Calculations on MgZnS₂ (112̄0) (P3m1) (7.8 Å slab) with mBEEF yield a CBM depth below vacuum of 3.1 eV.

With r2SCAN, we obtain for the (010) surface of AgInSeTe (Cc) (8.8 Å film) a CBM depth below vacuum of 4.2 eV.

With r2SCAN, we obtain for a two-dimensional (2D) nanosheet of Mo₂STe₃ (C2/m) (thickness of 3 layers) (remark: doubtful) a CBM depth below vacuum of 4.3 eV.

Calculations on BaIrAlO₆ (112̄0) (P312) (10.1 Å slab) with HSEsol yield a CBM depth below vacuum of 5.7 eV.

Calculations on neutral tin on the platinum site (Sn_Pt) (site 1 of 2) in a sheet of SnPt₃S₈ (36-atom supercell) with HSE03+SOC yield a CBM depth below vacuum of 4.4 eV.

Calculations on InAl₂Sb₃ (100) (C2) (6.7 Å slab) with MS-PBEl yield a CBM depth below vacuum of 4.6 eV.

Calculations on a two-dimensional (2D) nanosheet of gallium selenide (C2/m) (1 layer thick) with PBEsol+D3(BJ) yield a CBM depth below vacuum of 3.4 eV. As measured, GaSe (phase not stated) has an electron affinity of 3.35 eV.

With TASK, we obtain for a two-dimensional (2D) nanosheet of GaSe₂ (P1̄) (thickness of 4 layers) a CBM depth below vacuum of 3.6 eV.